Simulation summary

compound & symmetry & system & method & remark & result \\
\hline
Re at the Ru(0001)/TiN(111) coincidence interface with Ti-terminated TiN & - & most stable site, solute coverage 1 atom per 1.01 nm², 16:13 coincidence cell, 13.9° rotation, TiN strained 0.3% and 0.3% & r²SCAN & an idealized interface, with no sites tried inside the TiN & distance between the rhenium solute and its closest ruthenium neighbor 2.63 angstrom; Bader partial charge of the Re impurity atom 0.37 e; Voronoi volume of the Re solute 13.5 Å3 \\
Si(111), with one H on each top Si atom, after 5.2 exchanges per nm² of H for F & - & one impact of a neutral 50 eV Ar atom, incident along the normal, aimed at a point 0.1 Å from the highest Si atom, on a line that passes 0.10 Å from H 1.5 Å above the top and 0.10 Å from Si at the top, slab at 0 K, depths below the host's highest atom, negative above it & r2SCAN molecular dynamics & one trajectory, not a mean & PE gain (t = 386 fs) 12.98 eV \\
amorphous indium-gallium oxide (2:1 In:Ga) & - & In atom (bonded to 4 O; to 5 O without the defect; 3.03 Å from the defect) at interstitial H (charge -1; as a hydroxyl; nearest metals In at 2.8 Å, In at 2.8 Å, In at 3.0 Å, In at 3.0 Å and In at 3.2 Å) & r²SCAN & such values missed their lab check, which had only other elements; a learned potential made the glass; metals trap two of the electrons, and in HSE06 such forms are almost never as stable as charge +1; includes a lasting rearrangement of the glass & ¹¹⁵In NMR quadrupolar coupling parameter C_Q 247 MHz; EFG asymmetry parameter η 0.67 \\
(110) surface of diamond covered with hydrogen except at the reaction site & - & reaction NH3(g) → NH2* + H* (dissociative adsorption) at two bonded surface atoms (bare C and bare C), lateral cell area of 1.07 nm² & transition-state theory on ωB97M-V//r2SCAN+rVV10 & r2SCAN+rVV10 missed its lab check on barriers & log10 r (r in s⁻¹ per free site), from the gas phase at 1 Torr and 700 °C -2.9; log10 r (r in s⁻¹ per free site), from the gas phase at 1 Torr and 900 °C -2.0; log10 r (r in s⁻¹ per free site), from the gas phase at 1 Torr and 1100 °C -1.4 \\
ZnSnO$_{3}$ with an amorphous structure & - & reaction Sn-O + H2O → Sn-OH + H-O of one molecule with one Sn-O bond, at one 2.15 Å bond chosen for a low-energy saddle point, where the Sn under attack has 6 O neighbours and the leaving O has 2 Sn and 1 Zn, its other bonds lying at 102° and 103° to this one & transition-state theory on r2SCAN+rVV10 & not checked against measurements; a learned potential made the glass; other bonds change too; the attacked bond doesn't fully break; no tunnelling or back reaction & lg A at 25 °C (prefactor A in s⁻¹, incl. ZPVE contribution) 14.2; lg A at 400 °C (prefactor A in s⁻¹, incl. ZPVE contribution) 13.7; lg A at 900 °C (prefactor A in s⁻¹, incl. ZPVE contribution) 13.6 \\
a-SiO$_{2}$/a-InGaZnO$_{4}$ stack (model 2) & - & Zn atom (bonded to 4 O at 1.84 to 2.14 Å; 3.5 Å from the defect's centre; 1.6 Å into the amorphous InGaZnO4 from the interface) at an O vacancy with added H (charge +1; 0.1 Å into the amorphous SiO2 from the interface) in a stack & r2SCAN ΔSCF on HSE06 geometries & atoms' shifts narrowly missed their lab check; one small model of the interface; includes a wider rearrangement of the stack & zinc 2p binding energy minus its average over the interior of the amorphous InGaZnO$_{4}$ lacking the defect 0.81 eV \\
monoclinic HfO$_{2}$ (P21/c) with compensating vacancies on 3.12% of the O sites and 12.5 cat.% La successively filling adjacent cation planes perpendicular to the b axis of the polar phase & - & Hf$_{28}$La$_{4}$O$_{62}$ supercell, cell shape and volume relaxed to zero stress & DFT-LDA & not checked against measurements & pseudocubic lattice parameter, shortest axis 5.129 angstrom; intermediate axis length of the pseudocubic unit cell 5.168 angstrom; length of the longest pseudocubic cell edge 5.253 angstrom \\
gas-phase abstraction pathway from SiH$_{3}$N(CH$_{3}$)$_{2}$ + Br to SiH$_{3}$N(CH$_{2}$)(CH$_{3}$) + HBr & - & - & ωB97X-D3(BJ) & - & Br-H bond length in the second product (bond formed by the reaction) 1.42 angstrom; Mayer bond order of the second product's new bromine–hydrogen bond 0.99; Br Hirshfeld charge (product 2) -0.10 e \\
Ru(0001) with a (2×2) O adlayer at quarter-monolayer coverage in hcp hollows & - & band of the symmetric C-H stretch of CH3 bonded to N (one mode per cell) at the reacting site after the step SiMe3(NMe2) → SiMe3* + NMe2*, A$_{cell}$ = 1.0 nm² & GGA-PBEsol & such values missed their lab check in r2SCAN+rVV10; the product may have lower forms & harm. freq. 2890 cm^-1 \\
gas-phase reaction Nb((CH3)3CN)(N(CH3)2)3 → Nb((CH3)3CN)(CH3NCH2)(N(CH3)2) + HN(CH3)2 & - & - & transition-state theory on PBE0-D3(BJ) with Lindemann falloff & the same calculation in ωB97M-V missed its lab check on main-group rates; the saddle lies below the separated products & decadic logarithm of the maximum rate coefficient in s⁻¹ at 300 °C in 100 Pa of N$_{2}$ -1.6 \\
monoclinic ZrO$_{2}$ & - & Ca-Cl pair ($\mathrm{Ca_{Zr}}$–$\mathrm{Cl_{O}}$), charge 0, spin 1/2, on the O site with 3 Zr at a mean 2.09 Å, about C1 symmetry, nucleus: Ca with 6 O at 2.17 to 2.44 Å and 1 Cl at 2.59 Å, part of the defect, 2.31 Å from the atom with the most spin & PBEsol on HSE06 geometries & this charge is never the stable one & calcium-43 NQCC -2.06 MHz; integrated spin magnetization in the atom's Voronoi volume 0.000 electrons \\
amorphous indium-zinc oxide (1:2 In:Zn) & - & Zn atom (neighbours O at 1.95, 1.95 and 2.01 Å; H at 1.60 Å; nearest metal Zn at 2.67 Å; 1.6 Å from the defect) at an O vacancy holding one H (charge -1; as H on metal; the missing O was bonded to 4 Zn; nearest metals Zn at 1.7 Å, Zn at 1.7 Å, Zn at 1.9 Å, Zn at 2.3 Å and Zn at 3.2 Å) & LAK ΔSCF on r2SCAN geometries & not checked against measurements; a learned potential made the glass; it may ionize in a larger cell; metals trap two of the electrons, and in HSE06 such forms are almost never as stable as charge +1; without the cell's charged background, about 0.2 eV higher per unit of positive charge & Zn 2p BE shift vs. mean Zn BE of the defect-free film 0.29 eV \\
2H-WSe$_{2}$:Cl (P63/mmc, [Cl] = 3.2×10²⁰ cm⁻³, 1% of Se sites) & - & neutral dopants periodically arranged in the layered bulk, cell fixed to the undoped r2SCAN+rVV10 one, spin-orbit interaction omitted & LAK on r2SCAN+rVV10 geometries & not checked against measurements & Fermi level relative to the conduction band minimum of the undoped host at the same electron concentration with a jellium background 0.100 eV \\
HfO$_{2}$/SiO$_{2}$ on strained Si$_{0.5}$Ge$_{0.5}$(001) with the in-plane lattice constant of Si & - & O atom (bonded to 2 Si at 1.65 to 1.66 Å with an angle of 160°; 2.8 Å from the defect's centre; 2.4 Å into the amorphous SiO2 from the Si0.5Ge0.5/SiO2 interface at the channel's upper face) at a Si dangling bond (backed by one Ge, one O and one Si) with added OH (charge 0; 0.2 Å into the amorphous SiO2 from the Si0.5Ge0.5/SiO2 interface at the channel's upper face) in a stack & HSE06 ΔSCF & atoms' shifts narrowly missed their lab check; one small model of the interface; the alloy is an ordered stand-in & ΔE$_{B}$(O 1s) relative to the average inside the defect-free amorphous SiO$_{2}$ on the upper channel surface 0.27 eV \\
amorphous oxide with a metal composition of In:Ga:Zn = 1:3:6 & - & Ga atom (with a share of the trapped electrons; neighbours O at 1.89, 1.90 and 2.04 Å; nearest metal Zn at 2.61 Å; 1.52 Å from the defect) at an O vacancy (charge 0; the missing O was bonded to 2 Ga and 2 Zn; nearest metals Ga at 1.5 Å, Zn at 1.6 Å, Zn at 2.3 Å, Ga at 2.7 Å and Ga at 3.5 Å) & LAK ΔSCF on r2SCAN geometries & not checked against measurements; a learned potential made the glass & Ga 2p BE shift vs. mean Ga BE of the defect-free film -0.12 eV \\
amorphous oxide with a metal composition of In:Ga:Zn = 2:1:3 & - & Zn atom (neighbours O at 1.94, 1.94, 1.98, 2.05 and 2.50 Å; nearest metal Ga at 2.78 Å), quenched sample no. 4, free of defects & r²SCAN & not checked against measurements; a learned potential made the glass & Zn 1s BE shift (initial state only) vs. mean Zn BE of the defect-free film 0.07 eV \\
fluorinated α-Al$_{2}$O$_{3}$ (0001) surface with an F coverage of 10.2 nm⁻² & - & ligand transfer F* + SiHCl(CH3)2 → H* + SiFCl(CH3)2, which hands H to a top Al atom (originally bonded to 2 O and 2 F), A = 1.37 nm² per surface cell & ωB97M-V//r2SCAN+rVV10 & r2SCAN+rVV10 missed its lab check on barriers; a more strongly bound state lies off this path; the starting site has a lower form & overall activation energy with desorption included, taken as the largest climb from any state to a later one 0.78 eV \\
the reaction TiCpCl* → Ti(Cp)* + Cl* on Si/Ti-terminated Ti5Si3(0001) & - & - & RPBE//rev-vdW-DF2 & this method puts whole depositions too far uphill; the program warned about an electronic state & Δ$_{r}$E for separately adsorbed species -1.10 eV \\
Si2N2O & Cmc21 & Al on Si's site next to Al on Si's site, charge +1, spin 3/2, about C1 symmetry, nucleus: Al with 1 O at 1.68 Å and 3 N at 1.80 to 1.90 Å, part of the defect, 1.86 Å from the atom with the most spin & HSE & the isotropic part lacks core polarization & isotropic component of the aluminum-27 hyperfine interaction -15.1 MHz; b(²⁷Al) = (A$_{∥}$ − A$_{iso}$)/2 0.27 MHz \\
cubic NiSi$_{2}$ & Fm$\bar{3}$m, no. 225 & freestanding 0.62 nm (111) film, 6-atomic-layer slab, Si-terminated on both sides, unrelaxed spacing of 0.78 Å to the subsurface Ni layer & r²SCAN & magnetic here, unlike the bulk, perhaps spuriously; another spin state competes & N(E$_{F}$) 0.445 states/(eV atom) \\
GaN(10$\bar{1}$0) surface passivated with one fluorine atom on every top-layer gallium and one hydrogen atom on every top-layer nitrogen & - & etch step *GaF + *NH + HF(g) → *GaF-F + *NH-H (HF splitting its H-F bond over GaF and NH), 0.99 nm² slab model & transition-state theory on HSE06-D3(BJ)//r2SCAN+rVV10 & not checked against measurements & log₁₀ of the barrier-crossing rate (s⁻¹ per free site) from the gas phase at 25 °C and 1 Torr -19.5; log₁₀ of the barrier-crossing rate (s⁻¹ per free site) from the gas phase at 250 °C and 1 Torr -10.2; log₁₀ of the barrier-crossing rate (s⁻¹ per free site) from the gas phase at 600 °C and 1 Torr -5.2; log10 of the rate constant in s⁻¹ for reaction from the adsorbed state at 25 °C -17.8; log10 of the rate constant in s⁻¹ for reaction from the adsorbed state at 250 °C -5.0; log10 of the rate constant in s⁻¹ for reaction from the adsorbed state at 600 °C 1.8 \\
hydroxylated monoclinic HfO2(-111), with 2.3 terminal OH, 2.3 bridging OH and 2.3 H2O per nm² & - & Xe atom (no bond to the surface) of reacted XeF2 (split into Xe (with no bond to the surface) and 2 × F (on Hf)), coverage 0.76 per nm² & r2SCAN on r2SCAN+rVV10 geometries & other products may be lower & Q$_{Bader}$ of Xe (ground state) 0.02 e; Bader charge of Xe with the core hole (hole charge included) 0.95 e; adsorbate Bader electron gain in the core-hole state (overstates charge transfer) 0.08 \\
Ge(111), with one H on each top Ge atom & - & ordered monolayer of the alkyne C12H5F17 (Ge-H* + R-C≡CH → Ge-CH=CHR*, R = 1H,1H,2H,2H-perfluorodecyl) & rev-vdW-DF2 & not checked against measurements; a small difference, which magnifies errors & ΔE$_{rxn}$ per additional molecule for a coverage change from 2.41 to 2.89 nm⁻² (exothermic if negative) -3.3 eV; ΔE$_{rxn}$ per additional molecule for a coverage change from 2.89 to 3.61 nm⁻² (exothermic if negative) -2.2 eV \\
surface-bound CHNH$_{2}$ on silicon-terminated Mo$_{5}$Si$_{3}$(110) & - & - & RPBE//rev-vdW-DF2 & the same calculation in rev-vdW-DF2 missed its lab check & formation energy (gas-phase references: CH$_{4}$, NH$_{3}$, H$_{2}$) 1.54 eV \\